With HISS, we obtain for the (110) face of Y2PdGa [#123] (film thickness 7.4 Å) (remark: doubtful: it includes the strain energy of another functional's geometry) a surface energy per unit area of 1.17 J/m2. With hybrid DFT (HSE06), we obtain for a Va(Mo)^{×} center (next to 6 C) in CrMo3C2N2 [#156] (relative to the pure elements, supercell of 32 atoms) (remark: doubtful: it includes the strain energy of another functional's geometry) an E_form of 4.51 eV. With DFT (r2SCAN), we obtain for a Va(Sc)^{×} center in yttrium scandate [#148] (40-atom host supercell) a net μ_spin per cell of 3 Bohr magnetons and a maximum spin magnetic moment on a single atom of 0.604 Bohr magnetons. Calculations on the (11-20) face of SnGe3Se3Te [#160] (film thickness 8.1 Å) with DFT (r2SCAN) yield a calculated min. direct gap of 1.097 eV. Calculations on a neutral Zn vacancy (site 2 of 2) in MgHfRh4Zn2 [P4/mmm] (32-atom cell, from the pure elements) with DFT (PBEsol) yield an E_form of 3.10 eV. With AM05, we obtain for a Te(S) center in ordered Mg0.75Cd0.25S [#215] (1 of 16 replaced) a substitution energy E_sub of 1.15 eV. Calculations on a F(i)^{×} center in HfSn3S6Se2 [#12] (relative to the pure elements, supercell of 24 atoms) with DFT (PBEsol) yield an E_form of -2.43 eV. With BEEF-vdW, we obtain for the (110) surface of PdCuZnAl [F-43m] (4.2 Å film) (remark: doubtful: the k-mesh, or the interpolation on it, may be too coarse) an E_vac − E_F of 4.77 eV. With DFT (PBEsol), we obtain for a Ca(i)^{×} center in ordered Sr0.25Ca0.75Pd [#123] (relative to the pure elements, supercell of 32 atoms) an E_form of 2.02 eV. Calculations on the (11-20) face of K2CuIrH6 [#164] (film thickness 8.4 Å) with DFT (PBEsol) yield an ionization potential (IP) of 3.41 eV. Calculations on a neutral Al-on-Y antisite (12-fold site) in Y3Co2Al9 [C2/m] (28-atom cell) with DFT (r2SCAN) yield an average outward relaxation of the first-neighbor shell around the defect of -0.069 Å and a largest atomic shift in the host crystal of 0.158 Å. With DFT (r2SCAN), we obtain for ordered PbSe0.75Te0.25 [#139] a unit-cell edge length a of 6.281 Å and a lattice parameter c of 12.54 Å.